With GGA-PBEsol, we obtain for Li2Sc2Se3Te (C2) a formation energy of -1.3 eV per atom.
With RPA@r2SCAN, we obtain for tetragonal Mn₂AlSi (#107) a formation energy of -0.2 eV per atom.
Calculations on SnWS2Te2 (P-6m2) with r2SCAN+rVV10 yield a formation energy of -0.2 eV per atom.
With optB88-vdW, we obtain for tetragonal K₂AuBr₄ (#123) (remark: doubtful: it includes the strain energy of another functional's geometry) a formation energy of -1.4 eV per atom.
Calculations on trigonal BaAg₂Se₂ (#164) with GGA-PBEsol yield a formation energy of -0.9 eV per atom.
With DFT-LDA, we obtain for tetragonal BiSbO₄ (#88) a formation energy of -1.6 eV per atom.
Calculations on monoclinic ordered In₀.₈Ga₀.₂N (#12) with HSE yield a formation energy of 0.3 eV per atom.
With r²SCAN, we obtain for LiClF2 (R-3m) a formation energy of -1.7 eV per atom.